Simulation summary

1. reactant complex of the gas-phase abstraction Mo(PhEt)2 + H → Mo(cyclo[C(CHCH3)CHCHCHCHCH])(PhEt) + H2, doublet; PhEt: ethylbenzene: ωB97X-D3(BJ) entropy at 298 K and 1 bar relative to the separated reactants -61.8 J/(mol K), total Hirshfeld charge on the first reactant's atoms -0.02 e, net spin population on the first reactant's atoms 0.04
2. an intermediate of the gas-phase ligand exchange TiF4 + AlH3 → TiHF3 + AlH2F, singlet, with both the old and the new bonds: ωB97X-D3(BJ) entropy at 298 K and 1 bar relative to the separated reactants -131.6 J/(mol K), Ti-Al distance (additional bond between the two reactants) 2.88 Å, Ti-Al Mayer bond order (additional bond between the two reactants) 0.23, total Hirshfeld charge on the first reactant's atoms -0.06 e
3. encounter complex for gas-phase conversion of MoO2Br2 and Al(CH3)2Cl into MoO2BrCl and Al(CH3)2Br by ligand exchange, singlet state: ωB97X-D3(BJ) entropy at 298 K and 1 bar relative to the separated reactants -186.3 J/(mol K), O-Al distance (additional bond between the two reactants) 1.92 Å, O-Al Mayer bond order (additional bond between the two reactants) 0.51, total Hirshfeld charge on the first reactant's atoms 0.11 e
4. intermediate of the gas-phase ligand exchange Ru(EtCp)2 + AlH3 → RuH(EtCp) + AlH2(EtCp), singlet, both breaking and forming bonds present: ωB97X-D3(BJ) entropy at 298 K and 1 bar relative to the separated reactants -155.7 J/(mol K), Ru-Al distance (additional bond between the two reactants) 2.39 Å, Ru-Al Mayer bond order (additional bond between the two reactants) 0.56, Ru-H distance (additional bond between the two reactants) 1.69 Å, Ru-H Mayer bond order (additional bond between the two reactants) 0.45, total Hirshfeld charge on the first reactant's atoms 0.01 e
5. intermediate in the gas-phase ligand-exchange reaction AlH(CH3)2 + AlCl3 → AlH(CH3)Cl + Al(CH3)Cl2, singlet, both breaking and forming bonds present: ωB97X-D3(BJ) entropy at 298 K and 1 bar relative to the separated reactants -178.6 J/(mol K), Al-Al distance (additional bond between the two reactants) 2.76 Å, Al-Al Mayer bond order (additional bond between the two reactants) 0.16, total Hirshfeld charge on the first reactant's atoms 0.09 e
6. product complex of the gas-phase protolysis Co(acac)2 + HCl → Co(acac)Cl + Hacac, quartet; Hacac: acetylacetone (enol), acac: acetylacetonate: ωB97X-D3(BJ) entropy at 298 K and 1 bar relative to the separated reactants -122.1 J/(mol K), total Hirshfeld charge on the first reactant's atoms 0.22 e, net spin population on the first reactant's atoms 2.90
7. the reactant complex of the gas-phase reaction MoOF4 + SiH3OH → MoO(OSiH3)F3 + HF, singlet; second reactant: a molecular model of a lone silanol, in its smallest model; surface modeled: silica: ωB97X-D3(BJ) entropy at 298 K and 1 bar relative to the separated reactants -144.9 J/(mol K), total Hirshfeld charge on the first reactant's atoms -0.13 e
8. entrance-channel complex of the gas-phase Al(CH3)2Cl + N2H4 → Al(NH2NH)(CH3)2 + HCl protolysis, singlet state: ωB97X-D3(BJ) entropy at 298 K and 1 bar relative to the separated reactants -162.7 J/(mol K), total Hirshfeld charge on the first reactant's atoms -0.29 e
9. the reactant complex of the gas-phase protolysis Co(acac)2 + HCOOH → Co(HCOO)(acac) + Hacac, quartet; Hacac: acetylacetone (enol), acac: acetylacetonate: ωB97X-D3(BJ) entropy at 298 K and 1 bar relative to the separated reactants -151.6 J/(mol K), total Hirshfeld charge on the first reactant's atoms -0.03 e, net spin population on the first reactant's atoms 2.96
10. intermediate in the gas-phase ligand-exchange reaction MoO2Br2 + AlCl3 → MoO2BrCl + AlBrCl2, singlet, both breaking and forming bonds present: ωB97X-D3(BJ) entropy at 298 K and 1 bar relative to the separated reactants -160.1 J/(mol K), total Hirshfeld charge on the first reactant's atoms 0.13 e
11. an intermediate of the gas-phase ligand exchange ZnCl2 + BH3 → ZnHCl + BH2Cl, singlet, with both the old and the new bonds: ωB97X-D3(BJ) entropy at 298 K and 1 bar relative to the separated reactants -116.7 J/(mol K), Zn-B distance (additional bond between the two reactants) 2.37 Å, Zn-B Mayer bond order (additional bond between the two reactants) 0.18, total Hirshfeld charge on the first reactant's atoms 0.20 e
12. an intermediate of the gas-phase ligand exchange Ir(Me-amd)(CO)2 + BH3 → IrH(CO)2 + BH2N(C(CH3)(NCH3))(CH3), singlet, with both the old and the new bonds; Me-amd: N,N'-dimethylacetamidinate: ωB97X-D3(BJ) entropy at 298 K and 1 bar relative to the separated reactants -187.1 J/(mol K), Ir-B distance (additional bond between the two reactants) 2.25 Å, Ir-B Mayer bond order (additional bond between the two reactants) 0.16, Ir-H distance (additional bond between the two reactants) 1.87 Å, Ir-H Mayer bond order (additional bond between the two reactants) 0.28, total Hirshfeld charge on the first reactant's atoms 0.16 e
13. product complex of the gas-phase protolysis Rh(acac)3 + HI → Rh(acac)2I + Hacac, singlet; Hacac: acetylacetone (enol), acac: acetylacetonate: ωB97X-D3(BJ) entropy at 298 K and 1 bar relative to the separated reactants -132.9 J/(mol K), total Hirshfeld charge on the first reactant's atoms 0.17 e
14. complex between the products MoO2Br and HBr of the gas-phase MoO2Br2 + H abstraction reaction, doublet state: ωB97X-D3(BJ) entropy at 298 K and 1 bar relative to the separated reactants -78.1 J/(mol K), total Hirshfeld charge on the first reactant's atoms -0.13 e, net spin population on the first reactant's atoms 0.98
15. gas-phase MoOF4·Si(NH2)(OSiH3)3 reactant adduct prior to conversion into Mo(NHSi(OSiH3)3)(OH)F4, singlet; second reactant: a molecular model of an amino group on oxide; surface modeled: silicon oxynitride: ωB97X-D3(BJ) entropy at 298 K and 1 bar relative to the separated reactants -201.1 J/(mol K), total Hirshfeld charge on the first reactant's atoms -0.12 e
16. pre-abstraction complex for MoOF4 + CH3 → MoOF3 + CH3F (gas phase), doublet state: ωB97X-D3(BJ) entropy at 298 K and 1 bar relative to the separated reactants -110.6 J/(mol K), Mo-C distance (additional bond between the two reactants) 2.87 Å, Mo-C Mayer bond order (additional bond between the two reactants) 0.29, total Hirshfeld charge on the first reactant's atoms -0.10 e, net spin population on the first reactant's atoms 0.13
17. product complex of the gas-phase ligand exchange Rh(CH2CHCH2)3 + SiH3N(CH3)2 → Rh(CH2CHCH2)2(N(CH3)2) + SiH3CH2CHCH2, singlet state: ωB97X-D3(BJ) entropy at 298 K and 1 bar relative to the separated reactants -217.2 J/(mol K), total Hirshfeld charge on the first reactant's atoms 0.29 e
18. an intermediate of the gas-phase oxidative addition Ru(PhEt) + H2 → RuH2(PhEt), triplet, with both the old and the new bonds; PhEt: ethylbenzene: ωB97X-D3(BJ) (ωB97X-V for some structures) entropy at 298 K and 1 bar relative to the separated reactants -104.0 J/(mol K)
19. product-side complex on the gas-phase ligand-exchange pathway from SiF4 + Al(C2H5)3 to SiF3CH2CH3 + Al(C2H5)2F, singlet state: ωB97X-D3(BJ) entropy at 298 K and 1 bar relative to the separated reactants -142.1 J/(mol K), F-Al distance (additional bond between the two reactants) 2.07 Å, F-Al Mayer bond order (additional bond between the two reactants) 0.26, total Hirshfeld charge on the first reactant's atoms -0.15 e
20. the reactant complex of the gas-phase protolysis NbCl5 + (CH3)3CNH2 → Nb((CH3)3CNH)Cl4 + HCl, singlet: ωB97X-D3(BJ) entropy at 298 K and 1 bar relative to the separated reactants -180.1 J/(mol K), total Hirshfeld charge on the first reactant's atoms -0.20 e
21. the reactant complex of the gas-phase insertion AlH(CH3)2 + SiCl2 → Al(SiHCl2)(CH3)2, singlet: ωB97X-D3(BJ) entropy at 298 K and 1 bar relative to the separated reactants -180.6 J/(mol K), Al-Cl distance (additional bond between the two reactants) 2.21 Å, Al-Cl Mayer bond order (additional bond between the two reactants) 0.75, C-Si distance (additional bond between the two reactants) 2.01 Å, C-Si Mayer bond order (additional bond between the two reactants) 0.86, total Hirshfeld charge on the first reactant's atoms 0.09 e
22. reactant complex of the gas-phase reaction Hf(CH3O)(MeCp)2(CH3) + SiH3NHSiH3 → Hf(N(SiH3)2)(CH3O)(MeCp)2 + CH4, singlet; second reactant: a molecular model of an imide bridge; surface modeled: silicon nitride: ωB97X-D3(BJ) entropy at 298 K and 1 bar relative to the separated reactants -177.6 J/(mol K), total Hirshfeld charge on the first reactant's atoms 0.10 e
23. the reactant complex of the gas-phase addition MoOCl3 + H2O → Mo(OH)2Cl3, doublet: ωB97X-D3(BJ) entropy at 298 K and 1 bar relative to the separated reactants -158.3 J/(mol K), total Hirshfeld charge on the first reactant's atoms -0.21 e, net spin population on the first reactant's atoms 0.99
24. encounter complex for gas-phase conversion of RhCl3 and Al(C2H5)3 into Rh(C2H5)Cl2 and Al(C2H5)2Cl by ligand exchange, singlet state: ωB97X-D3(BJ) (remark: a ground state's spin is unsure) entropy at 298 K and 1 bar relative to the separated reactants -206.7 J/(mol K)